{"compound": "SrCd2CoF8", "space_group": "P2/m, monoclinic", "method": "r2SCAN+U", "enthalpy of formation [eV per atom]": -2.86}
{"compound": "Rb3Sr2UO6", "space_group": "C2/m, monoclinic", "method": "r2SCAN+U", "Bader volume averaged over Rb sites [Å³]": 24.8, "Bader volume averaged over Sr sites [Å³]": 17.4, "Bader volume averaged over U sites [Å³]": 15.8, "Bader volume averaged over O sites [Å³]": 16.7}
{"compound": "C17H15CuNO4", "space_group": "P-1, triclinic", "method": "r2SCAN+rVV10", "N-site Vzz [×10²¹ V/m²]": -7.34, "EFG asymmetry parameter η at the N site": 0.12, "N quadrupolar coupling magnitude [MHz]": 3.63, "highest ν_NQR(N) [MHz]": 2.83, "Cu-site Vzz [×10²¹ V/m²]": -18.1, "EFG asymmetry parameter η at the Cu site": 0.02}
{"compound": "LaCe2AcN4", "space_group": "P2/m, monoclinic", "method": "r²SCAN", "density of states at the Fermi level [per eV per atom]": 0.59}